First-principles data

a Si DB (SiO2≡Si•) near the SiO2/strained Si0.75Ge0.25(110) interface (Si0.75Ge0.25 lattice-matched to Si) (1.4 Å into the amorphous SiO2 from interface 1, total charge 0, reaction: Si-H → bare Si + H on a nearby anion) was studied in r2SCAN + transition-state theory with a kT/h prefactor (remark: one path at one site in one model; the same calculation in HSE06 missed its lab check), where its log10 of the ZPE-corrected forward rate constant in s⁻¹ at 125 °C equals -29.0, its log10 of the ZPE-corrected forward rate constant in s⁻¹ at 400 °C equals -11.6, its log10(k_rev/s⁻¹) with zero-point energy correction at 125 °C equals 4.3 and its log10(k_rev/s⁻¹) with zero-point energy correction at 400 °C equals 8.1.

Within r2SCAN + transition-state theory with a kT/h prefactor, a silicon dangling bond with three oxygen back bonds near the interface between SiO2 and Si(001) (model 4) (3.8 Å into the amorphous SiO2 from interface 1, total charge 0, reaction: Si• + H2 → Si-H + H) (remark: one path at one site in one model; the same calculation in HSE06 missed its lab check) is found to have a log10 of the ZPE-corrected forward rate constant in s⁻¹ at 125 °C of 9.4 and a log10 of the ZPE-corrected forward rate constant in s⁻¹ at 400 °C of 11.1.